Simulation summary

## rhombohedral ordered Cd0.8Mg0.2S0.8Se0.2 (R3m), +2.4% biaxial strain parallel to (11-20), zero out-of-plane strain
DSH results
calculated min. direct gap: 2.180 eV

## rhombohedral InScNa2Br6 (R3)
HSEsol+SOC results
calculated min. direct gap: 3.397 eV

## InPO4 (I41/amd)
DD-RSH-CAM results
calculated min. direct gap: 6.985 eV

## tetragonal GaMg2AgO4 (I-42m)
hybrid DFT (HSE06) results
calculated min. direct gap: 2.935 eV

## CdZrSeO6 (P312)
LDA+U results
calculated min. direct gap: 1.509 eV

## rhombohedral ordered Cd0.2Zn0.8O (R3m), +2% (0001) biaxial strain
DD-r²SCANH results
calculated min. direct gap: 2.255 eV

## CdGa4Sb4Se (R3m)
r²SCANh results
calculated min. direct gap: 0.833 eV

## MgGeS2 (P63mc), on the lattice of MgSnS2
DFT (LDA) results
calculated min. direct gap: 1.947 eV